* Hf3ZrTi4Ge4 (space group No. 38): DFT (r2SCAN) Zr–neighbour distance averaged over the 5 closest atoms 2.779 angstrom
* Zr2Nb2C3 (space group No. 12): DFT (r2SCAN) Zr–neighbour distance averaged over the 5 closest atoms 2.342 angstrom
* Zr3TiTa4Ge4 (space group No. 38): DFT (r2SCAN) Zr–neighbour distance averaged over the 5 closest atoms 2.789 angstrom
* Zr6C3O2 (space group No. 12): DFT (r2SCAN) Zr–neighbour distance averaged over the 5 closest atoms 2.315 angstrom
* ZrTi3Ta4Ge4 (space group Amm2): DFT (r2SCAN) Zr–neighbour distance averaged over the 5 closest atoms 2.735 angstrom
* Zr3TaSi4C8 (space group No. 1): DFT (r2SCAN) Zr–neighbour distance averaged over the 5 closest atoms 2.264 angstrom